Cu2HgSnTe4 (space group I-4), (110) surface
functional: r2SCAN+rVV10
surface energy: 0.47 J/m2

rhombohedral ordered Zr₁.₅Ti₀.₅C (space group #160)
functional: DFT-r2SCAN
bulk modulus: 125 GPa

cubic Li₂Pt₃B (space group #212)
functional: DFT-r2SCAN
theoretical band gap: 0.00 eV
measured: band gap = 0 eV (a metal, no gap)

trigonal LaAgZnAs₂ (space group #156)
functional: r2SCAN+rVV10
volume: 22.5 Å³/atom